{"formula": "Ti4GeC2P", "sg": "P-6m2, hexagonal", "case": "uniaxial strain ε = +1% along [11-20]", "xc": "GGA-PBEsol", "mean atomic volume [Å³ per atom]": 12.7}